Pb3 Se1 Te2(110) (No. 129), 9.6-Å-thick slab by SCAN+rVV10 → computed smallest valence-to-conduction band gap at the same k-point 0.790 eV
Ge1 Si3 Ti1 Zr1 (No. 20), neutral missing Si atom (14-fold site), 36-atom simulation cell by r²SCAN → average outward breathing displacement of the defect's nearest neighbours -0.015 Å, maximum displacement of a host atom from its unrelaxed position 0.102 Å
C5 Zr6(110) (No. 12), 14.2-Å-thick slab by mBEEF → WF 2.63 eV
Hg4 Mg1 S1 Te4(100) (No. 44), 9.1-Å-thick slab by r²SCAN → E_vac − E_CBM 4.55 eV
In1 Ru3 Sc4 (No. 123), neutral missing Ru atom (site 2 of 3), 32-atom simulation cell by r²SCAN → DOS near EF (about ±0.4 eV) 0.468 states/eV per atom
Cu1 Ge2 P3(010) (No. 9), 17.0-Å-thick slab by WC (remark: doubtful: it includes the strain energy of another functional's geometry) → E_surf 0.90 J/m²
Pt2 Ru3 (No. 139) by LDA → DOS near EF (about ±0.4 eV) 1.102 states/eV per atom
Cd3 Hg2 S2 Te3(11-20) (No. 160), 4.4-Å-thick slab by GGA-PBEsol → E_vac − E_CBM 3.73 eV
Fe1 Mn2 Ni3 Pd3 (No. 155) by HSE (remark: not the ground state) → ΔHf -0.28 eV/atom
Na2Li2NpO5 (Cm), Pb substituting for Na (site 1 of 2), 1 in 8 by GGA-PBEsol → a 10.23 Å, b 4.499 Å, c-axis lattice parameter 7.325 Å, ⟨d⟩ from the doped site to its 6 NNs 2.464 Å, volume change per atom 4.183 %
lithium zinc orthogermanate (No. 31) by rigid-ion Morse (force field) → average volume per atom 10.9 A^3/atom
Au1 Hf4 Ir1(110) (No. 123), 9.1-Å-thick slab by r²SCAN → mean NN distance 2.785 Å, slab thickness between the outermost nuclei 6.824 Å, shortest interatomic distance d_min 2.699 Å
C2 Mn1 Y1 (No. 194) by GGA-PBEsol → speed of sound (shear waves, polycrystal) 4.390 km s⁻¹, elastic-constant Debye temperature TD 640.7 K
Au1 Ga7 La2 (No. 115), Ag replacing Au, 1 in every 4 substituted by HSE → DOS near EF (about ±0.4 eV) 0.232 states/eV per atom
Mn1 Si2 V5 (No. 115) by r²SCAN → average volume per atom 12.3 A^3/atom
Mo3 Te4 (No. 148), Cu replacing Mo, 1 in every 12 substituted by r2SCAN+rVV10+SOC (remark: doubtful: it includes the strain energy of another functional's geometry) → substitution energy E_sub 1.22 eV